Calculated properties

Crystal & Symmetry & Functional & Result \\
\hline
hexagonal Al$_{3}$AuRhNiHf$_{3}$ & P$\bar{6}$ & r2SCAN & plasma energy 3.17 eV; Fermi-surface rms average of v$_{F}$ 5.46 ×10⁵ m/s; ρ$_{0λ}$ product 27.5 ×10⁻¹⁶ Ω m²; lowest plasma frequency ω$_{p}$ 0.75 eV; largest intraband plasma frequency 5.38 eV; ρλ along the most favorable axis 9.60 ×10⁻¹⁶ Ω m² \\
tetragonal Ru$_{4}$V$_{3}$Mg & P4/mmm & r2SCAN & plasma energy 3.47 eV; Fermi-surface rms average of v$_{F}$ 3.15 ×10⁵ m/s; ρ$_{0λ}$ product 16.0 ×10⁻¹⁶ Ω m²; lowest plasma frequency ω$_{p}$ 1.38 eV; largest intraband plasma frequency 4.14 eV; ρλ along the most favorable axis 11.2 ×10⁻¹⁶ Ω m² \\
monoclinic TaNpCe$_{2}$N$_{6}$ & P2$_{1}$/c & r2SCAN & plasma energy 0.59 eV; Fermi-surface rms average of v$_{F}$ 0.50 ×10⁵ m/s; ρ$_{0λ}$ product 76.9 ×10⁻¹⁶ Ω m²; lowest plasma frequency ω$_{p}$ 0.51 eV; largest intraband plasma frequency 0.64 eV; ρλ along the most favorable axis 64.5 ×10⁻¹⁶ Ω m² \\
rhombohedral La$_{8}$As$_{3}$PSe$_{4}$ & R$\bar{3}$m & r2SCAN+rVV10 & plasma energy 3.89 eV; Fermi-surface rms average of v$_{F}$ 6.48 ×10⁵ m/s; ρ$_{0λ}$ product 22.2 ×10⁻¹⁶ Ω m²; lowest plasma frequency ω$_{p}$ 3.77 eV; largest intraband plasma frequency 3.94 eV; ρλ along the most favorable axis 21.8 ×10⁻¹⁶ Ω m² \\
cubic RhMnSb & F$\bar{4}$3m & r2SCAN & plasma energy 5.52 eV; Fermi-surface rms average of v$_{F}$ 6.20 ×10⁵ m/s; ρ$_{0λ}$ product 10.5 ×10⁻¹⁶ Ω m²; transport spin polarisation 43 % \\
monoclinic ordered RhSb$_{0.75}$As$_{0.25}$ & Pm & r2SCAN & plasma energy 3.08 eV; Fermi-surface rms average of v$_{F}$ 4.06 ×10⁵ m/s; ρ$_{0λ}$ product 23.8 ×10⁻¹⁶ Ω m²; lowest plasma frequency ω$_{p}$ 2.83 eV; largest intraband plasma frequency 3.38 eV; ρλ along the most favorable axis 21.3 ×10⁻¹⁶ Ω m² \\
tetragonal SnCuTi$_{2}$ & P4/mmm & r2SCAN & plasma energy 3.28 eV; Fermi-surface rms average of v$_{F}$ 4.94 ×10⁵ m/s; ρ$_{0λ}$ product 24.2 ×10⁻¹⁶ Ω m²; lowest plasma frequency ω$_{p}$ 1.66 eV; largest intraband plasma frequency 3.84 eV; ρλ along the most favorable axis 18.8 ×10⁻¹⁶ Ω m² \\
tetragonal Pd$_{6}$VSc & P4/mmm & r2SCAN & plasma energy 3.11 eV; Fermi-surface rms average of v$_{F}$ 3.31 ×10⁵ m/s; ρ$_{0λ}$ product 19.2 ×10⁻¹⁶ Ω m²; lowest plasma frequency ω$_{p}$ 2.05 eV; largest intraband plasma frequency 3.52 eV; ρλ along the most favorable axis 14.9 ×10⁻¹⁶ Ω m² \\
triclinic Au$_{7}$Ag$_{4}$Pt & P$\bar{1}$ & r2SCAN & plasma energy 6.43 eV; Fermi-surface rms average of v$_{F}$ 10.6 ×10⁵ m/s; ρ$_{0λ}$ product 13.2 ×10⁻¹⁶ Ω m²; lowest plasma frequency ω$_{p}$ 6.07 eV; largest intraband plasma frequency 6.83 eV; ρλ along the most favorable axis 11.8 ×10⁻¹⁶ Ω m² \\
orthorhombic RhNi$_{2}$Te$_{4}$ & Imma & r2SCAN & plasma energy 3.09 eV; Fermi-surface rms average of v$_{F}$ 3.97 ×10⁵ m/s; ρ$_{0λ}$ product 22.4 ×10⁻¹⁶ Ω m²; lowest plasma frequency ω$_{p}$ 2.97 eV; largest intraband plasma frequency 3.30 eV; ρλ along the most favorable axis 19.3 ×10⁻¹⁶ Ω m² \\
monoclinic Pt$_{2}$RhW$_{2}$ & C2/m & r2SCAN & plasma energy 5.44 eV; Fermi-surface rms average of v$_{F}$ 4.95 ×10⁵ m/s; ρ$_{0λ}$ product 8.93 ×10⁻¹⁶ Ω m²; lowest plasma frequency ω$_{p}$ 3.89 eV; largest intraband plasma frequency 6.76 eV; ρλ along the most favorable axis 5.79 ×10⁻¹⁶ Ω m² \\
monoclinic Sc$_{6}$TeSe$_{2}$S$_{3}$ & C2/m & r2SCAN & plasma energy 2.97 eV; Fermi-surface rms average of v$_{F}$ 3.82 ×10⁵ m/s; ρ$_{0λ}$ product 24.1 ×10⁻¹⁶ Ω m²; lowest plasma frequency ω$_{p}$ 1.74 eV; largest intraband plasma frequency 3.44 eV; ρλ along the most favorable axis 18.5 ×10⁻¹⁶ Ω m² \\
monoclinic Ga$_{4}$Y$_{5}$ & C2/m & r2SCAN & plasma energy 2.14 eV; Fermi-surface rms average of v$_{F}$ 3.03 ×10⁵ m/s; ρ$_{0λ}$ product 34.8 ×10⁻¹⁶ Ω m²; lowest plasma frequency ω$_{p}$ 2.02 eV; largest intraband plasma frequency 2.23 eV; ρλ along the most favorable axis 31.7 ×10⁻¹⁶ Ω m² \\
rhombohedral Zn$_{2}$Co$_{3}$Ta$_{2}$ & R$\bar{3}$m & r2SCAN & plasma energy 2.65 eV; Fermi-surface rms average of v$_{F}$ 3.32 ×10⁵ m/s; ρ$_{0λ}$ product 24.0 ×10⁻¹⁶ Ω m²; lowest plasma frequency ω$_{p}$ 2.31 eV; largest intraband plasma frequency 2.81 eV; ρλ along the most favorable axis 21.0 ×10⁻¹⁶ Ω m² \\
monoclinic Sn$_{3}$Au$_{2}$Ag$_{4}$ & C2/m & r2SCAN & plasma energy 5.68 eV; Fermi-surface rms average of v$_{F}$ 9.50 ×10⁵ m/s; ρ$_{0λ}$ product 15.1 ×10⁻¹⁶ Ω m²; lowest plasma frequency ω$_{p}$ 5.11 eV; largest intraband plasma frequency 6.32 eV; ρλ along the most favorable axis 12.4 ×10⁻¹⁶ Ω m² \\
orthorhombic Cr$_{7}$C$_{3}$ & - & r2SCAN & plasma energy 1.24 eV; Fermi-surface rms average of v$_{F}$ 0.92 ×10⁵ m/s; ρ$_{0λ}$ product 31.3 ×10⁻¹⁶ Ω m²; lowest plasma frequency ω$_{p}$ 0.99 eV; largest intraband plasma frequency 1.62 eV; ρλ along the most favorable axis 19.2 ×10⁻¹⁶ Ω m² \\
tetragonal Zn$_{2}$Au$_{2}$Mg & I4/mmm & r2SCAN & plasma energy 6.92 eV; Fermi-surface rms average of v$_{F}$ 10.9 ×10⁵ m/s; ρ$_{0λ}$ product 11.6 ×10⁻¹⁶ Ω m²; lowest plasma frequency ω$_{p}$ 6.71 eV; largest intraband plasma frequency 7.32 eV; ρλ along the most favorable axis 9.76 ×10⁻¹⁶ Ω m² \\
Ca6Cu2N & P21/c & r2SCAN & plasma energy 2.49 eV; Fermi-surface rms average of v$_{F}$ 3.82 ×10⁵ m/s; ρ$_{0λ}$ product 32.2 ×10⁻¹⁶ Ω m²; lowest plasma frequency ω$_{p}$ 2.31 eV; largest intraband plasma frequency 2.59 eV; ρλ along the most favorable axis 30.0 ×10⁻¹⁶ Ω m² \\
CuNb4C2S4 & P3m1 & r2SCAN+rVV10 & plasma energy 3.43 eV; Fermi-surface rms average of v$_{F}$ 4.94 ×10⁵ m/s; ρ$_{0λ}$ product 21.4 ×10⁻¹⁶ Ω m²; lowest plasma frequency ω$_{p}$ 0.73 eV; largest intraband plasma frequency 4.17 eV; ρλ along the most favorable axis 14.5 ×10⁻¹⁶ Ω m² \\
orthorhombic ZnRhMg$_{3}$ & Pmmn & r2SCAN & plasma energy 5.45 eV; Fermi-surface rms average of v$_{F}$ 7.24 ×10⁵ m/s; ρ$_{0λ}$ product 12.8 ×10⁻¹⁶ Ω m²; lowest plasma frequency ω$_{p}$ 4.50 eV; largest intraband plasma frequency 6.23 eV; ρλ along the most favorable axis 9.74 ×10⁻¹⁶ Ω m² \\
TaNiCu & P-6m2 & r2SCAN & plasma energy 5.73 eV; Fermi-surface rms average of v$_{F}$ 4.92 ×10⁵ m/s; ρ$_{0λ}$ product 7.95 ×10⁻¹⁶ Ω m²; lowest plasma frequency ω$_{p}$ 5.21 eV; largest intraband plasma frequency 6.65 eV; ρλ along the most favorable axis 6.55 ×10⁻¹⁶ Ω m² \\
cubic AuV$_{3}$N & Pm$\bar{3}$m & r2SCAN & plasma energy 2.97 eV; Fermi-surface rms average of v$_{F}$ 2.42 ×10⁵ m/s; ρ$_{0λ}$ product 14.2 ×10⁻¹⁶ Ω m² \\
monoclinic InAgCa$_{4}$ & P2$_{1}$/m & r2SCAN & plasma energy 2.27 eV; Fermi-surface rms average of v$_{F}$ 3.06 ×10⁵ m/s; ρ$_{0λ}$ product 32.2 ×10⁻¹⁶ Ω m²; lowest plasma frequency ω$_{p}$ 2.03 eV; largest intraband plasma frequency 2.54 eV; ρλ along the most favorable axis 27.0 ×10⁻¹⁶ Ω m² \\
Mn2ZnN & R3m & r2SCAN & plasma energy 2.20 eV; Fermi-surface rms average of v$_{F}$ 2.73 ×10⁵ m/s; ρ$_{0λ}$ product 31.2 ×10⁻¹⁶ Ω m²; lowest plasma frequency ω$_{p}$ 1.69 eV; largest intraband plasma frequency 2.42 eV; ρλ along the most favorable axis 26.6 ×10⁻¹⁶ Ω m² \\